| Formula | Space group | System | Method | Remark | Result |
|---|---|---|---|---|---|
| zinc-blende ZnS | F-43m | Mo on Zn's site | r2SCAN | - | distance from the Mo atom to its nearest neighbour, S (charge +2) 2.33 Å; displacement of the Mo atom from the lattice site (charge +2) 0.05 Å; distance from the Mo atom to its nearest neighbour, S (charge -2) 2.44 Å; displacement of the Mo atom from the lattice site (charge -2) 0.41 Å |
| the gas-phase silylation Ni(dmap)2 + Si2H6 → Ni(SiH3)(dmap) + SiH3OCH(CH2N(CH3)2)(CH3) | - | dmap: 1-dimethylamino-2-propoxide | r²SCAN-D4//ωB97X-D3(BJ) | not checked against measurements | reaction enthalpy at 298 K 64.5 kJ/mol |
| HOCl + Ge(SiH3)4 → HCl + Ge(SiH3)3(OSiH3) (in water) | - | undissociated molecules at 1 mol/L in pure water, no explicit solvent | r²SCAN-D4/SMD//B3LYP-D4 | checked against only a few measurements | Gibbs energy of reaction at 25 °C -307.7 kJ/mol |
| the aqueous cleavage of the Si-H bond of Si(SiH3)3-H (a cluster model of silicon) by HF2⁻ | - | 4 further explicit waters, etchant at 1 mol/L, associative path | r²SCAN-D4/SMD//B3LYP-D4 | this method missed its lab check | Gibbs energy barrier at 25 °C (largest rise from the reactants or any minimum reached first) 82.7 kJ/mol; log10 of the Eyring rate per bond in s⁻¹ (25 °C, 1 mol/L of etchant) -1.7 |
| ZrAl3 | I4/mmm | D023 structure, in shear on (001) along [110], other stresses relaxed | r2SCAN | - | strain normal to the plane (at 1.4% shear strain) 0.0 %; strain normal to the plane (at 3.5% shear strain) 0.1 %; strain normal to the plane (at 7% shear strain) 0.3 %; strain normal to the plane (at 10.5% shear strain) 0.7 %; strain normal to the plane (at 14% shear strain) 1.2 %; strain normal to the plane (at 17.5% shear strain) 1.8 % |
| SiO2/GaN (polar faces) | - | N atom (bonded to 1 Ge at 1.78 Å and 3 Ga at 2.04 to 2.06 Å; bonded to the added Ge; 1.3 Å into the GaN from the interface at the Ga face (0001) of GaN) at a Ga dangling bond (backed by three N) with Ge in place of the Ga (charge +2; 1.2 Å into the GaN from the interface at the Ga face (0001) of GaN) in a stack | HSE06 ΔSCF | atoms' shifts narrowly missed their lab check; one small model of the interface | core-level N 1s binding-energy shift (relative to the same atom without the defect) 2.06 eV |
| oxygen interstitial near the heterointerface of an amorphous Al2O3 film on amorphous InGa3Zn2O8 | - | 2.2 Å into the amorphous InGa3Zn2O8 from interface 1, bonded to 1 Al + 1 In + 1 Zn at charge +2, bonded to 2 Al + 1 Ga + 1 Zn at charge -2 | HSE06 | one site in one model; a metastable level; the defect moves or rebonds away from this site; not converged with the cell's size; its depth differs with its charge; this method missed its lab check | transition level above valence band of amorphous InGa3Zn2O8 (-1/-2) 1.02 eV; transition level below conduction band of amorphous InGa3Zn2O8 (-1/-2) 1.84 eV; transition level above valence band of amorphous Al2O3 (-1/-2) 0.77 eV; transition level below conduction band of amorphous Al2O3 (-1/-2) 4.67 eV |
| OH-terminated α-cristobalite SiO2(101) with 4.9 OH nm⁻² as single silanols | - | reaction O-GaMe2* + AcOH → O-GaMe(OAc)* + CH4 (co-reactant's ligand exchange; following O-H* + GaMe3 → O-GaMe2* + CH4; the grafted Ga is bonded to one O and one OH of the surface), 1.63 nm² cell | HSE06-D3(BJ)//r²SCAN+rVV10 | not checked against measurements | reaction energy (from the separated reactants to the separated products) -1.32 eV; reaction energy (from the separated reactants to the separated products, at the best site found) -1.52 eV; reaction energy (from the separated reactants to the adsorbed products, before desorption) -1.15 eV |